First-principles data

| crystal | method | result |
|---|---|---|
| Ge moving between two O atoms bonded to the same Si⁴⁺ at the Si(110)/SiO2 interface (model A, around site 8, with Si–O–Si angles of 129° and 153°) | HSE06 (VASP, on a learned potential's structure) | energy change ΔE of the diffusion jump -0.147 eV; energy barrier for the hop 0.49 eV |
| insertion reaction of Al(CH3) with the H3Ge–OH σ bond | MP2 (Psi4) | E_bind of the complex 42.55 kJ/mol; ΔE‡ for insertion -22.47 kJ/mol; reaction energy E_rxn -266.55 kJ/mol |
| S-doped Cu Σ7(123) grain boundary (interstitial site 1) | PET-MAD (a learned potential) | segregation energy normalized by the number of defects -0.662 eV; grain boundary energy 0.481 J/m²; excess free volume 0.863 angstrom |
| Si/amorphous Co0.50Si0.50 interface (sample 1) with B in place of Si at site 2 of layer 1 (neighboring atoms: 3 Co and 4 Si) | a tunnelling model on r2SCAN (our DFT code, unrelaxed) | log base 10 of the area-specific contact resistance in Ω cm² -9.18 |
| O/Hf(0001) (ε = +2%) | the mean of r2SCAN and BEEF-vdW | adsorption energy of oxygen at a coverage of 1/4 ML -6.29 eV; differential adsorption energy of oxygen on going from 1/4 to 1/2 monolayer -6.12 eV; E_ads(O) from 1/2 to 1 ML -5.40 eV; ΔΦ at 1/4 ML -0.30 eV; frequency of the oxygen vibration normal to the surface at 1/4 ML coverage 424 cm⁻¹; energy of surface–subsurface layer interchange in the presence of chemisorbed O 0.00 eV/atom |
| Mo Σ13(510) GB (structure 2) with one S interstitial at site 1 | PET-MAD (a learned potential) | segregation energy normalized by the number of defects -3.09 eV; grain boundary energy 1.06 J/m²; excess free volume 0.334 angstrom |
| interfacial S diffusion step in Si(001)/SiO2 (model B, entry 55, path Si⁰→Si²⁺→O, r(Si-Si) = 2.36 Å, θ(Si-O-Si) = 153°, strain = -1.5%) | HSE | energy change ΔE of the diffusion jump 2.19 eV; energy barrier for the hop 3.25 eV |
| oxygen on Ru(0001), after 1 L of O2 at 300 K | BEEF-vdW (VASP) | chemisorption energy of the last oxygen atoms added -2.68 eV; adsorption energy averaged over all adsorbed O atoms -2.65 eV |